Al₄Ru₅W in #123 was studied in r²SCAN+SOC, where its density of states within about 0.4 eV of the Fermi level equals 0.637 states/eV per atom.

Within GAM, a (0001) slab of Rh₃Ru in #194 (8.6 Å thick) (remark: doubtful: it includes the strain energy of another functional's geometry) is found to have a surface energy of 2.07 J/m2.

Within r²SCAN+SOC, Sc₅Si₂Te in #69 is found to have a density of states within about 0.4 eV of the Fermi level of 1.133 states/eV per atom.

The Fe_In defect in InNTi₃ in #221 (substitution level 1/8) was studied in r2SCAN meta-GGA (remark: doubtful: the cells may differ in a second way, such as a distortion that only some of them made, so their differences needn't come from the stated change), where its substitution energy equals -0.12 eV.